Calculated properties

| Formula | Case | Method | Remark | C_Q(¹⁷O) [MHz] |
|---|---|---|---|---|
| amorphous InGaZnO4 (cooled at 270 K/ps) | O atom (bonded to 3 In and 1 Zn at 2.07 to 2.24 Å), defect-free, quenched sample 6 | HSE06 on r²SCAN geometries | such values missed their lab check; a learned potential made the glass | -3.36 |